Formula & Symmetry & Functional & Calculated band gap [eV] & experiment \\
\hline
chalcopyrite AgFeSe$_2$ & - & HSE06 & 1.71 & band gap 0.23 eV (chalcopyrite) \\
FeNbO$_4$ & No. 22 & r²SCAN+rVV10 & 1.47 & FeNbO4 (phase not stated): optical gap 2.05 eV (indirect, photoelectrolysis quantum efficiency) \\
CdSn2Br6 & C2/m & HSE06 & 3.12 & - \\
HfAu$_6$Ga & No. 123 & WC & 0.00 & - \\
ScCu$_4$In & No. 216 & HSE06 & 0.00 & - \\
Cd$_4$HgSeTe$_4$ & No. 119 & r2SCAN & 0.66 & - \\
1T-SnSe2 & P-3m1 & LDA & 0.48 & band gap 1.03 eV \\
Mg$_2$SiTe$_4$ & No. 121 & vdW-DF & 1.57 & - \\
LaPbO2Cl & I4mm & HSE06 & 4.10 & - \\
Hf$_3$MoC$_2$Si$_2$ & No. 156 & HSE06 & 0.00 & - \\
Cd$_2$BN$_2$Cl & No. 15 & PBEsol0 & 3.29 & - \\
Ca2CdI5Br & Cm & HSE06+D3(BJ) & 3.48 & - \\